At the r2SCAN level, orthorhombic Ag3Al5 in Amm2 shows a formation energy per atom of 0.0 eV per atom.
At the r2SCAN+rVV10 level, monoclinic Co2TeSe3 in C2/m shows a formation energy per atom of -0.3 eV per atom.
At the r2SCAN+rVV10 level, rhombohedral Na2LiLaI6 in R3 shows a formation energy per atom of -1.5 eV per atom.
According to r2SCAN+rVV10, orthorhombic Cs5TcO4Cl2 in Amm2 has a formation energy per atom of -1.9 eV per atom.
At the r2SCAN+U level, Sr2YPuO6 in P21/c shows a formation energy per atom of -3.4 eV per atom.
According to r2SCAN+rVV10, tetragonal Y8BiSb5 in I-4 has a formation energy per atom of -1.2 eV per atom.
According to r2SCAN+U, rhombohedral BiIn2CrO6 in R3 has a formation energy per atom of -1.8 eV per atom.
According to r2SCAN, trigonal NaLiRhCl6 in P-31c has a formation energy per atom of -1.3 eV per atom.